Computed values

HSE06 predicts that MnIr8 (I4/mmm) has an enthalpy of formation of -0.08 eV per atom. HSE06 predicts that Zn3Sb2 (P-3m1) (remark: doubtful: it includes the strain energy of another functional's geometry) has an enthalpy of formation of 0.02 eV per atom. Experiment gives Zn3Sb2 (phase not stated) a formation enthalpy of -30.5 kJ/mol (298 K). B1WC gives BaSrLaTaO6 (Cm) a calculated bandgap energy of 5.06 eV. PBEsol predicts that Ga2AlB2As5 (R3m) (R3m order with 30% unlike pairs) has an enthalpy of formation of -0.02 eV per atom. HISS predicts that BaGa2Se2Te2 (Cccm) has an incompressibility of 27 GPa. PBEsol gives ZrAu5Ag2 (I4/mmm) an enthalpy of formation of -0.25 eV per atom. PET-OMat-S+D3(BJ) (machine-learned potential) predicts that Mg4Zn2S3Te3 (P3m1) (remark: without LO-TO splitting) has a highest phonon wavenumber at q = 0 (without LO–TO splitting) of 377 cm⁻¹. BEEF-vdW predicts that YCoGa5 (P4/mmm) has an enthalpy of formation of -0.44 eV per atom. HSE06+D3 predicts that CTe2 (Pbcn) (+1.6% biaxial strain in the (001) plane) has an average volume per atom of 39.4 A^3/atom. PBEsol+DMFT gives CoNiAs (P4/nmm) a calculated bandgap energy of 0.00 eV. PBEsol predicts that Fe13Ge3 (Pm-3m) has an average volume per atom of 11.1 A^3/atom. AM05 gives Co3PtCu2 (Amm2) a net magnetic moment μ of 0.90 Bohr magnetons per atom. HSE06 gives Nb2AgTe4 (P3m1) a calculated bandgap energy of 0.00 eV. PBEsol predicts that Hf2CS (P63/mmc) (on the lattice of Hf2CSe) has a DOS within ~0.2 eV of EF of 0.180 states/eV per atom, a shear modulus (VRH average) of 114.5 GPa, a VRH Young's modulus of 270.8 GPa, a stiffness matrix element C11 of 288.1 GPa, a stiffness matrix element C12 of 59.50 GPa and a stiffness matrix element C13 of 74.76 GPa. r²SCAN gives YLu5Ru4Ni2 (I4/mmm) (at 4.5 GPa) an average volume per atom of 17.6 A^3/atom. PBEsol gives HfOS (P213) (+1.5% uniaxial strain along [001]) a calculated direct band gap of 3.465 eV. PBEsol predicts that Cd6S2Se3Te (Cm) (+1.6% biaxial strain in the (001) plane, other dimensions held) has a calculated bandgap energy of 0.25 eV. PBEsol gives Zr2Co3Ni (R-3m) (+1.5% biaxial strain in the (10-10) plane) a DOS within ~0.2 eV of EF of 1.294 states/eV per atom, a strain energy Es of 6.633 meV per atom and an average in-plane stress (σxx + σyy)/2 (tensile > 0) of 5.116 GPa. r²SCAN gives VS2 (P42/mnm) (+3.38% shear strain between [001] and [110]) a calculated bandgap energy of 0.00 eV. PET-MAD-S 1.6 (machine-learned potential) predicts that Nb7Mo (P4/mmm) (+0.75% biaxial strain in the (110) plane) has an average volume per atom of 18.0 A^3/atom. PBEsol predicts that GdIn4 (P21/m) has an average of the 12 shortest interatomic distances from the Gd site of 3.277 Å. PBEsol predicts that BaSrTe2O8 (P-3m1) has an incompressibility of 46 GPa. HSE06 predicts that MoPtPdCu (F-43m) (on the lattice of CoPtPdCu) has a calculated bandgap energy of 0.00 eV. r²SCAN gives Ba2PdNiSb2 (P-6m2) (-1.2% biaxial strain in the (0001) plane) a net magnetic moment μ of 0.07 Bohr magnetons per atom.